When the band of the Ru-N stretch of NH bonded to N and Ru (one mode per cell) at the reacting site after the step O-Ru(EtCp)* + N2H4 → O-Ru(NHNH2)* + EtCpH (earlier: Ru(EtCp)(dmpd) binds at O-H and loses dmpd as Hdmpd; dmpd = 2,4-dimethylpentadienyl) on α-cristobalite SiO2(101) with 4.9 single silanols per nm² (1.6 nm² cell) is calculated with rev-vdW-DF2 (remark: the product may have lower forms), the d_avg of the bonds involved in the stretching mode is 2.008 Å.